ordered Ba₀.₇₅Sr₀.₂₅O [Pm3̄m], holes
functional: r²SCAN+SOC
Seebeck coefficient at 900 K (doping 1e+18 per cm³): 818 μV/K
Seebeck coefficient at 900 K (doping 1e+19 per cm³): 620 μV/K
Seebeck coefficient at 900 K (doping 1e+20 per cm³): 423 μV/K
Seebeck coefficient at 900 K (doping 1e+21 per cm³): 234 μV/K

Ho₃CuSiS₇ [P6₃], at 600 K
functional: r2SCAN
lattice thermal conductivity: 1.1 W/(m K)
isotopically pure lattice thermal conductivity: 1.1 W/(m K)
lattice thermal conductivity in 100 nm grains: 0.90 W/(m K)
lattice thermal diffusivity: 0.53 mm²/s
isochoric heat capacity: 2.03 MJ/(m³ K)
heat capacity weighted anharmonic linewidth percent of frequency: 4.0

ordered In₀.₅Ga₀.₅S [I4/mcm]
functional: r2SCAN
remark: may be too low, without LO-TO splitting
highest phonon frequency: 397 cm-1

Mg2Sn2AsP3 [C2], electrons
functional: HSE06+SOC
highest power factor over relaxation time (300 K): 21 ×10¹⁰ W/(m K² s)
highest power factor over relaxation time (600 K): 63 ×10¹⁰ W/(m K² s)
highest power factor over relaxation time (900 K): 99 ×10¹⁰ W/(m K² s)

Sr₂MgBiP [Cmc2₁], holes
functional: HSE06+SOC
highest power factor over relaxation time (300 K): 2.9 ×10¹⁰ W/(m K² s)
highest power factor over relaxation time (600 K): 10 ×10¹⁰ W/(m K² s)
highest power factor over relaxation time (900 K): 19 ×10¹⁰ W/(m K² s)

Ca₂ZnPN [P2₁/m]
functional: r2SCAN
highest polar longitudinal frequency: 676 cm-1

BaAg₄Te₃ [P4/mmm]
functional: r²SCAN+rVV10
isochoric specific heat at 298 K: 0.207 J/(g K)

ordered Cd₀.₈Zn₀.₂Te [R3m]
functional: r²SCAN and r²SCAN+rVV10
static permittivity: 11